r²SCAN on r²SCAN+rVV10 geometries gives a surface F atom (bonded to Hf, and to Al of the adsorbate; 0.4 Å below the adsorbate-free surface's top heavy atom) beside reacted AlHMe2 (split into CH3Al (on F) and CH4 (with no bond to the surface)) on fluorinated m-HfO2(-111) at a coverage of 18.3 F atoms nm⁻² (areal coverage of 0.76 per square nanometer) (remark: the surface is metastable, as it has a lower form; other products may be lower) a Bader charge of F (ground state) of -0.84 e.
r²SCAN on r²SCAN+rVV10 geometries predicts that an F atom (in a molecule with no bond to the surface; bonded to Cl) of intact adsorbed ClF3 on Si(100)-(2×1), with one OH and one H on each dimer, and every OH on the same side of the row (coverage 0.85 per nm²) (remark: the surface is metastable, as it has a lower form; at best metastable, as a reacted form is lower) has a Bader charge of F (ground state) of -0.40 e.
DFT-r2SCAN gives the (In_{Sn} + F_{O}) complex in tetragonal SnO (charge 0, atom: F with 3 Sn at 2.32 to 2.36 Å, 1 In at 2.51 Å and 4 O at 2.62 to 2.71 Å, part of the defect) a Bader charge of F (ground state) of -0.84 e.
r²SCAN on r²SCAN+rVV10 geometries gives a surface F atom (bonded to 2 Al; 0.3 Å below the adsorbate-free surface's top heavy atom; one of 2 alike) beside reacted CF2 (split into C (on Al and N) and 2 × F (on Al)) on AlN(0001) surface with three F atoms per four surface Al atoms (areal coverage of 1.00 per square nanometer) (remark: the slab has an unscreened polarization field; other products may be lower) a Bader charge of F (ground state) of -0.88 e, a Bader charge of F (with the core hole, counting its charge) of -0.06 e and a range of the initial-state F 1s shifts over the like atoms (highest less lowest) of 0.27 eV.